Computed values

Compound	Space group	Case	Theory	Lowest zone-center optical phonon frequency (negative if imaginary) [cm^-1]
AgAlGe	F-43m	-	DFT (LDA)	118.0
L10 IrV	P4/mmm, #123	-	PET-OMat-S (machine-learned potential)	162.2
tantalum disulfide	-	sheet, in-plane strain: +0.8%, biaxial	DFT (LDA)	223.8
ordered Cd$_{0.2}$Zn$_{0.8}$S	R3m, #160	-	PET-MAD-S 1.6 (machine-learned potential)	36.06
niobium arsenide	I4$_{1}$md, #109	constrained to the NbP lattice	DFT-PBE	159.8
GaMg$_{6}$Sb	Pmm2, #25	-	PET-OMAD-S (machine-learned potential)	63.51
titanium orthosilicate	Cmmm, #65	-	PBEsol+U	150.8
CoTiSr$_{2}$O$_{6}$	P4/mmm, #123	-	CHGNet 0.3.0 (machine-learned potential)	-209.4
ordered Sn$_{0.5}$Ge$_{0.5}$S$_{0.5}$Te$_{0.5}$	R3m, #160	-2.4% (0001) biaxial strain	rev-vdW-DF2	61.77
A15 V3As	Pm-3n	+0.5% biaxial strain in the (110) plane	PET-OMat-S (machine-learned potential)	145.7
zinc blende indium phosphide	F$\bar{4}$3m, #216	+1% uniaxial strain parallel to [111]	GFN1-xTB (tight binding)	328.8
ScAlN2	R3m	-	DFT-PBEsol	161.6